[r2SCAN+U] orthorhombic CaVO3 (space group Pnma), (121) surface, on: anion: E_ads(H) on an anion = -0.82 eV
[r2SCAN] (100)-oriented t-LaVO4 surface: E_ads(H) on an anion = 0.30 eV
[r2SCAN+U] HfVO4 (space group P2/c), (010) surface, on: anion: E_ads(H) on an anion = -0.91 eV
[r2SCAN] (110)-oriented MgZrMo3O12 surface (space group Pna2_1): E_ads(H) on an anion = 0.00 eV
[r2SCAN+U] delafossite CuFeO2 (space group R-3m), (01-12) surface: E_ads(H) on an anion = -0.47 eV
[r2SCAN] (100)-oriented Ba6ThO8 surface (space group Fm-3m): E_ads(H) on an anion = 0.27 eV
[r2SCAN+U] (101)-oriented Li5Fe7O12 surface (space group C2): E_ads(H) on an anion = -0.58 eV
[r2SCAN] (0001)-oriented CoAs2O6 surface (space group P-31m): E_ads(H) on an anion = -0.20 eV
[r2SCAN+U] crednerite (CuMnO2), (100) surface: E_ads(H) on an anion = 0.21 eV
[r2SCAN+U] (001)-oriented Ba2VO4 surface (space group I4/mmm): E_ads(H) on an anion = -0.06 eV
[r2SCAN+U] (100)-oriented BiCrO3 surface (space group Pnma): E_ads(H) on an anion = -0.48 eV
[r2SCAN+U] (001)-oriented Ra2VO4 surface (space group I4/mmm): E_ads(H) on an anion = -0.03 eV
[r2SCAN+U] (121)-oriented perovskite YVO3 surface (space group Pnma): E_ads(H) on an anion = -0.21 eV
[r2SCAN] Sr4Cu2O7 (space group P21/c), (100) surface: E_ads(H) on an anion = -1.34 eV
[r2SCAN] (110)-oriented BaCaTi2O6 surface (space group I4mm): E_ads(H) on an anion = 0.27 eV
[r2SCAN+U] (110)-oriented Li2CrO3 surface (space group C2/c): E_ads(H) on an anion = -0.44 eV
[r2SCAN+U with 4 eV on V] (10-14)-oriented CaVO2 surface (space group R-3m), on: anion, u: V 4: E_ads(H) on an anion = 1.42 eV
[r2SCAN+U] (10-1)-oriented BaV3O8 surface (space group P2_1/m): E_ads(H) on an anion = -0.42 eV
[r2SCAN+U] (001)-oriented Ba2YCoO5 surface (space group P2_1/c), on: anion: E_ads(H) on an anion = -1.44 eV
[r2SCAN+U] pyrophanite (MnTiO3), (0001) surface: E_ads(H) on an anion = 0.90 eV
[r2SCAN+U] (001)-oriented Ca2CrO4 surface (space group Pbca), on: anion: E_ads(H) on an anion = -1.05 eV
[r2SCAN+U] (001)-oriented monoclinic NaNiO2 surface, on: anion: E_ads(H) on an anion = -1.27 eV
[r2SCAN+U] (100)-oriented DyVO3 surface (space group Pnma): E_ads(H) on an anion = 0.04 eV
[r2SCAN+U] (110)-oriented NiAs2O4 surface (space group P4_2/mbc): E_ads(H) on an anion = 0.82 eV